Within PBEsol0, orthorhombic BaLuCuSe₃ (Cmcm) (remark: without LO-TO splitting) is found to have an ω_max(Γ) of 195 cm^-1.

Within HSE06, cubic TaNiCo₄ (F4̄3m) is found to have a formation energy per atom of 0.0 eV/atom.

tetragonal AlSc₄Zr (P4/mmm) was studied in MACE-MPA-0 (machine-learned potential), where its formation energy per atom equals -0.1 eV/atom.

Within OFR2, orthorhombic Ta₂SiGe (Cmmm) is found to have a DOS within ~0.2 eV of EF of 0.421 states/eV per atom and an average vF of 7.329 10⁵ m/s.

Within HSE06, orthorhombic WCuAl (Fmmm) (remark: without LO-TO splitting) is found to have an ω_max(Γ) of 359 cm^-1.

Within HSE06, cubic CdZn₃Te₄ (P4̄3m) is found to have a lowest optical phonon frequency at Γ (imaginary shown as negative) of 47.45 cm^-1.

Within GGA-PBEsol, orthorhombic InAlPAs (Pmm2) (+2% (001) biaxial strain) (remark: without LO-TO splitting) is found to have an ω_max(Γ) of 386 cm^-1.

monoclinic GaBiS₂ (P2/c) was studied in HSEsol, where its calculated band gap equals 0.0 eV.